The band of the symmetric C-H stretch of CH3 bonded to C (2 modes per cell) at the reacting site after the step O-HfCl3* + iPrOH → O-HfCl2(OiPr)* + HCl (earlier: HfCl4 binds at O-H and loses Cl as HCl) on (101)-oriented alpha-cristobalite SiO₂ with 4.9 Q3 Si-OH surface sites per nm² (1.6 nm² cell) was studied in PBEsol (remark: not checked against measurements; another conformer than in r2SCAN+rVV10; the product may have lower forms), where its absolute IR intensity A per cell (E-field perpendicular to the surface) equals 1.9 km/mol.